Nb2Pt9Al (P4/mmm), neutral Pt vacancy (site 1 of 4), 24-atom cell, from the pure elements
functional: r²SCAN+SOC
remark: doubtful: it includes the strain energy of another functional's geometry
formation energy: 1.4 eV

As1 C2 Ga1 Ti4 (P-6m2), tantalum-for-titanium substitution (site 2 of 2), sublattice concentration 1/16
functional: SG4
substitution energy: 0.2 eV

Co2 Ni3(10-11) surface (R-3m), d_slab = 8.4 Å
functional: r²SCAN
mean distance to the nearest neighbour: 2.394 Å
distance between the film's outermost nuclei: 7.765 Å
shortest distance between two atoms: 2.358 Å

Co1 Fe2(110) surface (I4/mmm), d_slab = 7.9 Å
functional: SevenNet-l3i5 (machine-learned potential)
surface energy: 2.6 J/m2

ordered Ga0.4Al0.6As0.6Sb0.4(100) surface (I-4m2), d_slab = 8.3 Å
functional: HSE06
surface energy: 0.6 J/m2

Ti3Cu2O (P4132), Ni substituting for Cu, 1 in 8
functional: TM
density of states within about 0.4 eV of the Fermi level: 0.948 states/eV per atom

Ge1 Sc2 Se4 (R3m), neutral missing scandium atom (site 1 of 2), supercell of 28 atoms
functional: rVV10
density of states within about 0.4 eV of the Fermi level: 0.309 states/eV per atom

Co2 Si2 Zr1 (I4/mmm), zinc-for-zirconium substitution, sublattice concentration 1/5
functional: PET-MAD-S 1.6 (machine-learned potential)
substitution energy: 3.8 eV

Al4 Pd1 Si1(110) surface (I41/amd), d_slab = 4.2 Å
functional: HSE06
density of states within about 0.2 eV of the Fermi level: 0.350 states/eV per atom

Li1 Mo3 O8 Y1 (P3m1), neutral missing molybdenum atom, supercell of 26 atoms
functional: HSE06
calculated widest gap near the Fermi level: 1.687 eV
calculated gap between filled and empty levels: 1.687 eV

Ge4 Ti3 Zr2(010) surface (P21/c), d_slab = 6.9 Å
functional: r²SCAN
density of states within about 0.2 eV of the Fermi level: 0.833 states/eV per atom

Ba1 Mo6 Te6 (P-6), neutral missing molybdenum atom (site 1 of 2), supercell of 26 atoms
functional: HSE06
remark: doubtful: the run may have ended in a false, metastable or unconverged electronic or spin state
calculated widest gap near the Fermi level: 0.553 eV
calculated gap between filled and empty levels: 0.000 eV

Rh1 Ta2 Zr2(110) surface (I4/mmm), d_slab = 9.4 Å
functional: GGA-PBEsol
surface energy: 2.1 J/m2

ZrTiCu (I4mm), (110) surface, 8.6 Å film
functional: HSE06
density of states within about 0.2 eV of the Fermi level: 1.053 states/eV per atom

Co1 Pt2 Rh1(10-10) surface (R-3m), d_slab = 7.8 Å
functional: LDA
work function: 5.3 eV

Al4 Ga2 La1(100) surface (Cmmm), d_slab = 6.3 Å
functional: LDA
remark: doubtful: it includes the strain energy of another functional's geometry
surface energy: 1.0 J/m2